According to DFT-r2SCAN, hexagonal Sc3CoIn (P63/mmc, no. 194) (uniaxial ε_[1-100] = -2.4%, ε_⊥ = 0) has an average distance from each atom to its closest neighbor of 2.587 angstrom, a shortest Co–neighbor distance in the first coordination shell of 2.431 angstrom and a longest Co–neighbour distance in the first coordination sphere of 2.547 angstrom.
At the DFT-HSE06 level, chalcopyrite AgInTe2 (+1% equibiaxial strain in (100), other strain components zero) shows an average distance from each atom to its closest neighbor of 2.828 angstrom, a shortest Te–neighbor distance in the first coordination shell of 2.827 angstrom and a longest Te–neighbour distance in the first coordination sphere of 2.832 angstrom.
At the DFT-r2SCAN level, orthorhombic ordered Ir2Si0.5Ge0.5 (Pmn21, no. 31) ([100], [001] shear strain component = +5.4%) shows an average distance from each atom to its closest neighbor of 2.445 angstrom, a shortest Si–neighbor distance in the first coordination shell of 2.403 angstrom and a longest Si–neighbour distance in the first coordination sphere of 2.559 angstrom.
According to DFT-r2SCAN, trigonal NiAg2Al3 (P3m1, no. 156) (constrained to the NiAg2In3 lattice) has an average distance from each atom to its closest neighbor of 2.783 angstrom and an average distance from the Al site to its first coordination shell of 3.039 angstrom.
According to DFT-r2SCAN, InPbSb (P63mc) (on the lattice of InSnSb) has an average distance from each atom to its closest neighbor of 3.018 angstrom and a mean distance d_avg of the 6 nearest atoms from the Pb site of 3.173 angstrom.
At the DFT-r2SCAN level, monoclinic Ta9Ir (C2/m, no. 12) (uniaxial ε_[010] = +2%, ε_⊥ = 0) shows an average distance from each atom to its closest neighbor of 2.805 angstrom, a shortest Ta–neighbor distance in the first coordination shell of 2.795 angstrom and a longest Ta–neighbour distance in the first coordination sphere of 3.339 angstrom.
According to DFT-PBEsol, Mn2Fe9Co (P-6m2) (-4.5% uniaxial strain along [0001], other dimensions held) has an average distance from each atom to its closest neighbor of 2.311 angstrom, a shortest Mn–neighbor distance in the first coordination shell of 2.320 angstrom and a longest Mn–neighbour distance in the first coordination sphere of 2.433 angstrom.
At the DFT-r2SCAN level, L12 FePt3 (Pm-3m) (+1.6% uniaxial strain along [111], other dimensions held) (remark: not the ground state) shows an average distance from each atom to its closest neighbor of 2.751 angstrom, a shortest Pt–neighbor distance in the first coordination shell of 2.751 angstrom and a longest Pt–neighbour distance in the first coordination sphere of 2.780 angstrom.